Simulation summary

We ran r2SCANh on BaCu2O2 [I41/amd] and found that its computed VBM–CBM gap is 2.3 eV.